[r2SCAN meta-GGA] Co7 Ru5 (#156), Ni incorporated on the Ru sublattice (site 4 of 5), 6.67% Ni: density of states within about 0.4 eV of the Fermi level = 0.942 states/eV per atom, spin polarisation near the Fermi level = -26.21 %, net spin moment of the cell = 37.18 μB, largest spin moment on one atom = 1.990 μB
[DD-RSH-CAM] tetragonal BaO2: calculated widest gap near the Fermi level = 5.758 eV, calculated gap between filled and empty levels = 5.758 eV
[MEAM (force field)] Fe3 Mn2 Ni2(100) surface (#12), 4.9 Å film (remark: not the ground state): surface energy = 2.0 J/m²
[HSE06 hybrid DFT] K4 O7 V2 (#12), Se incorporated on the O sublattice (site 1 of 3), 14.3% Se: calculated widest gap near the Fermi level = 3.808 eV, calculated gap between filled and empty levels = 3.808 eV
[DFT (PBEsol)] Bi1 O2 Pr2(101) surface (#139), 11.3 Å film: work function = 2.1 eV
[MS-PBEl] Al1 Mg1 Zn1 (#189) (remark: doubtful: it includes the strain energy of another functional's geometry): formation energy = -0.1 eV per atom
[r2SCAN meta-GGA] Ba1 Co4 P4 Y1 (#123): volume = 16 Å³ per atom
[rev-vdW-DF2] C1 Hf2 Sb1(11-20) surface (#166), 6.8 Å film: density of states within about 0.2 eV of the Fermi level = 0.489 states/eV per atom